DFT results

Within RPBE on rescaled r2SCAN geometries, P trapped at a vacancy of Ti in TiAlN2 (I41/amd) (remark: not checked against measurements; the small cell strains the interstitial, raising its energy; the lone vacancy reconstructs, with one Al atom moved from its own site to a site of Ti) is found to have a common logarithm of the vacancy content per matrix atom that puts half of the P in P–vacancy complexes at 100 °C of -45.9, a common logarithm of the vacancy content per matrix atom that puts half of the P in P–vacancy complexes at 400 °C of -25.6 and a common logarithm of the vacancy content per matrix atom that puts half of the P in P–vacancy complexes at 800 °C of -16.2.